First-principles data

Calculations on dipotassium oxide (K₂O) (I4/mmm, #139) with HSE06 yield a theoretical lowest direct bandgap of 1.13 eV, a density ρ of 1.14 g cm⁻³ and an energy above the lowest-energy combination of other phases of 146 meV per atom. Experiment gives K2O (cubic, Fm-3m) a density of 2.32 g/cm³ (293 K, listed as specific gravity).

Calculations on Rb₂MnVO₄ (I-4, #82) with r²SCAN yield a theoretical lowest direct bandgap of 0.70 eV.

Calculations on LiSrP (Pnma) with HSE06 yield a theoretical lowest direct bandgap of 1.92 eV.

Calculations on Mg₂ZnN₂ (P3m1, #156) with HSE06 yield a theoretical lowest direct bandgap of 1.84 eV.

With HSE06, we obtain for thallium(I) iodide (TlI) (Cmcm, #63) a theoretical lowest direct bandgap of 2.74 eV. Experiment gives it a band gap of 2.79 eV.

With r²SCAN+U+rVV10, we obtain for Rb₄Fe₃Cl₁₂ (R-3m, #166) a theoretical lowest direct bandgap of 1.59 eV.

With r²SCAN+U, we obtain for LiMn2O2(AsO4) (P-1) a theoretical lowest direct bandgap of 1.66 eV.

With HSE06, we obtain for Sr₂Pb₃F₁₀ (R-3m, #166) a theoretical lowest direct bandgap of 6.19 eV.

With HSE06, we obtain for Ba₂LuInSe₅ (Cmc2₁, #36) a theoretical lowest direct bandgap of 2.09 eV.

Calculations on marcasite-type osmium diphosphide with PBE yield a theoretical lowest direct bandgap of 1.05 eV.

Calculations on Ba₂YO₂(AsO₄) (Amm2, #38) with HSE06 yield a theoretical lowest direct bandgap of 5.00 eV, a density ρ of 5.74 g cm⁻³ and an energy above the lowest-energy combination of other phases of 93 meV per atom.

With r²SCAN, we obtain for K2Na4Ir2O7 (C2/m) a theoretical lowest direct bandgap of 1.01 eV.

Calculations on beryllium fluoride (BeF₂) (I-43m, #217) with r²SCAN yield a theoretical lowest direct bandgap of 9.19 eV.

With HSE06, we obtain for LaLuS3 (Pnma) a theoretical lowest direct bandgap of 3.45 eV.

With HSE06, we obtain for AcRhO₃ (Pnma, #62) a theoretical lowest direct bandgap of 1.94 eV.

With HSE06, we obtain for anti-K2NiF4-type Ca₄As₂O a theoretical lowest direct bandgap of 2.20 eV.

Calculations on Tl₂CdGeTe₄ (I-42m, #121) with HSEsol yield a theoretical lowest direct bandgap of 0.65 eV, a density ρ of 7.43 g cm⁻³ and an energy above the lowest-energy combination of other phases of -21 meV per atom.

With HSE06, we obtain for aluminium selenide (Al₂Se₃) (Cmc2₁, #36) a theoretical lowest direct bandgap of 3.20 eV and a density ρ of 3.88 g cm⁻³. Measurements on Al2Se3 (defect wurtzite, P63mc) find a band gap of 3.1 eV (300 K). Measurements on Al2Se3 (α) find a density of 3.91 g/cm³.

With HSE06+D3, we obtain for hexagonal barium iodide a theoretical lowest direct bandgap of 3.78 eV, a density ρ of 5.47 g cm⁻³ and an energy above the lowest-energy combination of other phases of -2096 meV per atom. When BaI2 (Pnma) is measured, the density is 5.15 g/cm³ (printed as specific gravity).

Calculations on Cs₂LiMnCl₆ (P4/mmm, #123) with r²SCAN+U+rVV10 yield a theoretical lowest direct bandgap of 0.89 eV.

Calculations on zircon-type gadolinium chromate(V) with r²SCAN+U yield a theoretical lowest direct bandgap of 0.61 eV.

With HSE06, we obtain for Ra₂SrAg₃Sb₃ (P6₃22, #182) a theoretical lowest direct bandgap of 0.83 eV.

With r²SCAN+U, we obtain for FeAlTiO₅ (Cmc2₁, #36) a theoretical lowest direct bandgap of 2.83 eV.

Calculations on cesium silver bismuth iodide (Cs₂AgBiI₆) (P-3m1, #164) with r²SCAN+rVV10 yield a theoretical lowest direct bandgap of 2.21 eV.